First-principles data

1. Ba₈V₇O₂₂ [C2/m], (001) facet: r²SCAN+U E_ads(H₂O) on a metal or metalloid ion -0.88 eV, E_ads(NH₃) on a metal or metalloid ion -0.60 eV, adsorption energy difference (H₂O minus NH₃) at a metal or metalloid cation site -0.28 eV
2. PbSb2O6-type CaSb₂O₆ [P-31m], (0001) facet: r2SCAN E_ads(H₂O) on a metal or metalloid ion -1.20 eV, E_ads(NH₃) on a metal or metalloid ion -1.09 eV, adsorption energy difference (H₂O minus NH₃) at a metal or metalloid cation site -0.12 eV
3. Fe2WO6 [Pbcn], (010) surface, on: cation: r²SCAN+U E_ads(H₂O) on a metal or metalloid ion -1.07 eV
4. In₃VO₆ [R-3], (11-23) facet: r2SCAN (remark: with the H2O split) E_ads(H₂O) on a metal or metalloid ion -1.44 eV, adsorption energy difference (CO minus H₂O) at a metal or metalloid cation site 0.57 eV
5. gamma-LiFeO₂ [I4₁/amd], (110) facet, on: cation: r²SCAN+U (remark: with the H2O split) E_ads(H₂O) on a metal or metalloid ion -1.75 eV, adsorption energy difference (CO minus H₂O) at a metal or metalloid cation site 1.31 eV
6. corundum-type Mg₄Ta₂O₉, (0001) facet: r2SCAN E_ads(H₂O) on a metal or metalloid ion -1.00 eV, E_ads(CO) on a metal or metalloid ion -0.39 eV, adsorption energy difference (CO minus H₂O) at a metal or metalloid cation site 0.62 eV
7. LiAg3Mn2O6 [C2/m], (13-1) surface, on: cation, u: Mn 1.8: r²SCAN+U with 1.8 eV on Mn E_ads(H₂O) on a metal or metalloid ion -0.85 eV, E_ads(NH₃) on a metal or metalloid ion -1.07 eV, adsorption energy difference (H₂O minus NH₃) at a metal or metalloid cation site 0.22 eV
8. NiTeO4 [P21/c], (100) surface, on: cation: r2SCAN E_ads(H₂O) on a metal or metalloid ion -1.59 eV, E_ads(NH₃) on a metal or metalloid ion -1.76 eV, adsorption energy difference (H₂O minus NH₃) at a metal or metalloid cation site 0.17 eV
9. Zr₃GeO₈ [I-42m], (001) facet: r2SCAN (remark: with the H2O split) E_ads(H₂O) on a metal or metalloid ion -1.27 eV, adsorption energy difference (H₂O minus NH₃) at a metal or metalloid cation site -0.09 eV
10. SnVO4 [I41md], (100) surface, on: cation: r²SCAN+U (remark: with the H2O split) E_ads(H₂O) on a metal or metalloid ion -1.30 eV, adsorption energy difference (H₂O minus NH₃) at a metal or metalloid cation site 0.03 eV
11. CoMnAs₂O₆ [C2/c], (110) facet: r²SCAN+U E_ads(H₂O) on a metal or metalloid ion -1.80 eV, E_ads(CO) on a metal or metalloid ion -0.55 eV, adsorption energy difference (CO minus H₂O) at a metal or metalloid cation site 1.25 eV
12. trirutile Cr₂WO₆, (110) facet, on: cation, u: Cr 0 W 0: r²SCAN+U with 0 eV on Cr and 0 eV on W (remark: with the H2O split) E_ads(H₂O) on a metal or metalloid ion -2.42 eV